PET-OMat-S (machine-learned potential) predicts that Nb₄Co₃Ir₅ [No. 10] has an atomic volume of 14.9 Å^3/atom.
DFT-PBEsol predicts that SrLaInSn [No. 216] has an elastic stiffness coefficient c44 of 36.46 GPa, an orientationally averaged unscreened plasma frequency of 4.282 eV, a direction-averaged ρλ of 15.76 10⁻¹⁶ Ω m² and a polycrystalline Poisson's ratio ν (Hill average) of 0.312.
rVV10 predicts that PbBrI [No. 166] has a lowest zone-centre optic mode frequency (negative when imaginary) of 19.67 cm-1.
DFT-r2SCAN predicts that CsNaTeBr4Cl2 [C2] has an average electron effective mass of 1.96 mₑ.